Simulation summary

According to DFT (r2SCAN), Ca5Si2N6 [C2/c, No. 15] has a C11 of 196 GPa, a C12 of 86.7 GPa, a C13 of 42.9 GPa, a C22 of 131 GPa, a C23 of 82.9 GPa and a C33 of 206 GPa. According to DFT (r2SCAN), YRu2AlC [Cmcm, No. 63] has a C44 of 47.3 GPa, a C55 of 79.0 GPa and a C66 of 60.1 GPa. According to DFT (r2SCAN), Co4B3 [C2/c, No. 15] has a C11 of 510 GPa, a C12 of 161 GPa, a C13 of 152 GPa, a C22 of 464 GPa, a C23 of 143 GPa and a C33 of 471 GPa. According to DFT (r2SCAN), B-type AlP3O9 [P21/c] has a C11 of 155 GPa, a C12 of 28.7 GPa, a C13 of 36.2 GPa, a C22 of 106 GPa, a C23 of 25.4 GPa and a C33 of 132 GPa.